| formula | symmetry | case | method | remark | result |
|---|---|---|---|---|---|
| MgLaPd2Al | P4/nmm, No. 129 | (100) surface plane, 8.5 Å slab | MVS | - | workfunction 3.63 eV |
| LaRh2P2 | P3221, No. 154 | neutral interstitial H (H_i), 30-atom supercell | DFT-PBEsol | - | DOS near EF (about ±0.4 eV) 0.513 states/eV per atom |
| MoCu3Se4 | P-43m | S substituting for Se, 1 in 16 | BEEF-vdW | doubtful: it includes the strain energy of another functional's geometry | ΔE_sub -0.29 eV |
| CsMgBr3 | P63/mmc, No. 194 | (10-10) surface plane, 19.6 Å slab | DFT (LDA) | - | calculated energy gap 3.86 eV |
| CrGe2 | Pnma, No. 62 | (001) surface plane, 8.2 Å slab | PBEsol+DMFT | - | largest persistent d-electron local moment in the paramagnet 3.436 Bohr magnetons; largest instantaneous d-electron local moment 3.680 Bohr magnetons |
| KRhO2 | R-3m, No. 166 | N-for-O substitution (NO), with 7.14% nitrogen | TASK | - | calculated gap between the highest occupied and lowest unoccupied levels 0.639 eV |
| La2PtGe3 | Pmm2, No. 25 | - | DFT-r2SCAN | - | lattice parameter a 4.306 Å; lattice constant b 4.423 Å; cell parameter along the c axis 7.340 Å |
| In4SbSe3 | I4/mmm, No. 139 | (100) surface plane, 14.7 Å slab | DFT-r2SCAN | - | surface energy per unit area 0.30 J/m² |
| In5PAs4 | I4/mmm, No. 139 | - | WC | doubtful: it includes the strain energy of another functional's geometry | formation energy -0.06 eV atom⁻¹ |
| Ga7AlTe2Se6 | P3m1, No. 156 | Cd-for-Ga substitution (CdGa) (site 3 of 7), substituted fraction x = 1/28 | PBEsol+D3 | doubtful | total magnetization of the cell 0.174 Bohr magnetons; maximum local spin moment 0.011 Bohr magnetons |
| La3AuS6 | P-1, No. 2 | - | DFT-HSE06 | - | V/N 25.9 A^3/atom |
| D024 TiPd3 | P63/mmc, No. 194 | Sn-for-Ti substitution (SnTi) (site 2 of 2), substituted fraction x = 1/12 | DFT-HSE06 | - | ΔE_sub 0.34 eV |
| SrPb3Ge2Se8 | C2, No. 5 | - | DFT-r2SCAN | - | density ρ 6.095 g/cm^3; average nearest-neighbor distance 2.547 Å; lattice parameter a 10.44 Å; lattice constant b 7.527 Å; cell parameter along the c axis 10.31 Å; lattice angle β of the conventional cell 91.10 ° |
| Ga7P2As4Sb | Cm, No. 8 | neutral antisite Ga on the As sublattice (GaAs) (site 4 of 4), 42-atom cell, μi = μi(pure element) | DFT-r2SCAN | - | defect formation enthalpy ΔHf 2.20 eV |
| alpha-TiPd | - | (100) surface plane, 6.8 Å slab | DFT-PBEsol | - | surface energy per unit area 2.03 J/m² |
| Mo4N3 | Imm2 | O substituting for N (site 2 of 2), 6.67% O | DFT-PBEsol | - | DOS near EF (about ±0.4 eV) 0.448 states/eV per atom |